With r2SCAN, we obtain for TiCo6Si6 (P6/mmm, hexagonal) a Co quadrupolar coupling constant C_Q (absolute value) of 29.1 MHz and a highest nuclear quadrupole resonance frequency of cobalt of 5.80 MHz.
Calculations on LaPdZn2In (Imm2, orthorhombic) with r2SCAN yield a Pd quadrupolar coupling constant C_Q (absolute value) of 97.1 MHz, a highest nuclear quadrupole resonance frequency of palladium of 28.9 MHz, a principal EFG component V_zz at the In site of -9.06 ×10²¹ V/m², an electric field gradient asymmetry η at the indium nucleus of 0.16, an In quadrupolar coupling constant C_Q (absolute value) of 169 MHz and a highest nuclear quadrupole resonance frequency of indium of 28.1 MHz.
With r2SCAN, we obtain for MnCr2Se3S (Cm) a S quadrupolar coupling constant C_Q (absolute value) of 2.53 MHz and a highest nuclear quadrupole resonance frequency of sulfur of 1.40 MHz.
Calculations on Th2AlSi2 (Immm) with r2SCAN yield an Al quadrupolar coupling constant C_Q (absolute value) of 9.64 MHz, a highest nuclear quadrupole resonance frequency of aluminum of 2.86 MHz, a principal EFG component V_zz at the Si site of -3.36 ×10²¹ V/m² and an electric field gradient asymmetry η at the silicon nucleus of 0.96.
With r2SCAN, we obtain for La5Ru2In (I4/mcm, tetragonal) an In quadrupolar coupling constant C_Q (absolute value) of 126 MHz and a highest nuclear quadrupole resonance frequency of indium of 21.0 MHz.
With r2SCAN, we obtain for CsHSO4 (P21/c) a H quadrupolar coupling constant C_Q (absolute value) of 0.161 MHz, a highest nuclear quadrupole resonance frequency of hydrogen of 0.127 MHz, a principal EFG component V_zz at the S site of 5.75 ×10²¹ V/m², an electric field gradient asymmetry η at the sulfur nucleus of 0.45, a S quadrupolar coupling constant C_Q (absolute value) of 9.65 MHz and a highest nuclear quadrupole resonance frequency of sulfur of 4.99 MHz.
Calculations on NaPF6·H2O (Pnna, orthorhombic) with r2SCAN yield a H quadrupolar coupling constant C_Q (absolute value) of 0.286 MHz, a highest nuclear quadrupole resonance frequency of hydrogen of 0.223 MHz, a principal EFG component V_zz at the P site of 0.30 ×10²¹ V/m², an electric field gradient asymmetry η at the phosphorus nucleus of 0.78, a principal EFG component V_zz at the O site of -15.2 ×10²¹ V/m² and an electric field gradient asymmetry η at the oxygen nucleus of 0.79.
Calculations on SrNiZn2 (Cmcm, orthorhombic) with r2SCAN yield a Ni quadrupolar coupling constant C_Q (absolute value) of 10.2 MHz, a highest nuclear quadrupole resonance frequency of nickel of 5.10 MHz, a principal EFG component V_zz at the Zn site of 5.73 ×10²¹ V/m², an electric field gradient asymmetry η at the zinc nucleus of 0.37, a Zn quadrupolar coupling constant C_Q (absolute value) of 16.9 MHz and a highest nuclear quadrupole resonance frequency of zinc of 4.95 MHz.
With r2SCAN+rVV10, we obtain for Sr4AlBi4 (P42/nmc, tetragonal) an Al quadrupolar coupling constant C_Q (absolute value) of 0.881 MHz, a highest nuclear quadrupole resonance frequency of aluminum of 0.264 MHz, a principal EFG component V_zz at the Bi site of 35.2 ×10²¹ V/m², an electric field gradient asymmetry η at the bismuth nucleus of 0.23, a Bi quadrupolar coupling constant C_Q (absolute value) of 360 MHz and a highest nuclear quadrupole resonance frequency of bismuth of 59.7 MHz.
With r2SCAN, we obtain for Ni2Pt8Cu (C2/m, monoclinic) a Cu quadrupolar coupling constant C_Q (absolute value) of 1.67 MHz and a highest nuclear quadrupole resonance frequency of copper of 0.889 MHz.
Calculations on SrTaRuAs2 (I-4m2, tetragonal) with r2SCAN yield a Ta quadrupolar coupling constant C_Q (absolute value) of 1707 MHz, a highest nuclear quadrupole resonance frequency of tantalum of 366 MHz, a principal EFG component V_zz at the Ru site of 10.1 ×10²¹ V/m², an electric field gradient asymmetry η at the ruthenium nucleus of 0.00, a Ru quadrupolar coupling constant C_Q (absolute value) of 112 MHz and a highest nuclear quadrupole resonance frequency of ruthenium of 33.7 MHz.
Calculations on gallium bismuthide (P21/m, monoclinic) with r2SCAN+rVV10 yield a Bi quadrupolar coupling constant C_Q (absolute value) of 195 MHz and a highest nuclear quadrupole resonance frequency of bismuth of 31.9 MHz.
Calculations on Co2RuGa3 (P4/mmm, tetragonal) with r2SCAN yield a Ru quadrupolar coupling constant C_Q (absolute value) of 30.1 MHz and a highest nuclear quadrupole resonance frequency of ruthenium of 8.29 MHz.
With r2SCAN+rVV10, we obtain for RbLiTlSe2 (C2/m, monoclinic) a Li quadrupolar coupling constant C_Q (absolute value) of 0.088 MHz, a highest nuclear quadrupole resonance frequency of lithium of 0.046 MHz, a principal EFG component V_zz at the Tl site of 21.5 ×10²¹ V/m² and an electric field gradient asymmetry η at the thallium nucleus of 0.48.
Calculations on AgZn2InS4 (I-42m) with r2SCAN yield a S quadrupolar coupling constant C_Q (absolute value) of 9.21 MHz and a highest nuclear quadrupole resonance frequency of sulfur of 5.05 MHz.
With r2SCAN, we obtain for Sr2Cu2CoO2Se2 (I4/mmm, tetragonal) a Cu quadrupolar coupling constant C_Q (absolute value) of 0.866 MHz, a highest nuclear quadrupole resonance frequency of copper of 0.433 MHz, a principal EFG component V_zz at the Co site of -5.96 ×10²¹ V/m², an electric field gradient asymmetry η at the cobalt nucleus of 0.00, a Co quadrupolar coupling constant C_Q (absolute value) of 60.6 MHz and a highest nuclear quadrupole resonance frequency of cobalt of 13.0 MHz.